First-principles data

PET-OMAD-S (machine-learned potential) gives a neutral vacant Ti site (Va_Ti) in titanium nitride (TiN) (N-rich limit, 32-atom supercell) an E_form of -0.3 eV. PET-OMAD-S (machine-learned potential) predicts that Ga₂AlPAs₂(112̄0) surface (space group P3m1, #156) (7.9 Å slab) has a surface energy of 0.7 J/m2. PBEsol gives Nb₂SnS(010) surface (space group Imm2, #44) (5.3 Å slab) a surface energy of 1.5 J/m2. PBE0 predicts that Au at the Mg position (Au_Mg) (site 2 of 2) in MgTiGeO₅ (space group Amm2, #38) (1 in every 6 substituted) (remark: doubtful) has a calculated largest E_g near the Fermi energy of 2.624 eV. PET-OMat-S+D3(BJ) (machine-learned potential) predicts that W₂MoS₃Se₃ (space group Cm, #8) has a lowest zone-center optical phonon frequency (negative if imaginary) of 96.84 cm^-1. PBE predicts that MnFeAl₂Sn₂(001) surface (space group P4̄m2, #115) (12.0 Å slab) (remark: doubtful: it includes the strain energy of another functional's geometry) has a surface energy of 0.9 J/m2. PBEsol gives ordered PtGe₀.₅Si₀.₅(001) surface (space group P2₁, #4) (10.9 Å slab) a workfunction of 4.7 eV. LDA predicts that the (112̄0) face of titanium monosulfide (TiS) (space group P6̄m2, #187) (9.8 Å slab) has a surface energy of 2.2 J/m2.